| Formula | Space group | System | Method | Remark | Result |
|---|---|---|---|---|---|
| V2AlC | P63/mmc | Be migration by the vacancy mechanism, on Al's site, paired with a vacancy of Al | r2SCAN meta-GGA | - | magnetic moment of Be in the lowest-energy state 0 μ_B; ground-state relaxation volume -4.9 Å3; minimum Be-V distance in the ground state 2.70 angstrom; minimum Be-Al distance in the ground state 2.83 angstrom |
| Be on Ta's site in amorphous Ir45Ta55 | - | mean over sites | r2SCAN meta-GGA | a learned potential made the glass | magnetic moment of Be 0 μ_B; shortest interatomic distance from Be 2.43 angstrom |
| an extra Be atom in amorphous Ta4N5 | - | relaxed from the largest voids, mean over sites | r2SCAN meta-GGA | a learned potential made the glass | local moment on the Be atom at the top of the lowest migration barrier 0 μ_B; first-neighbor distance of Be at the saddle of the hop with the lowest activation energy 1.66 angstrom |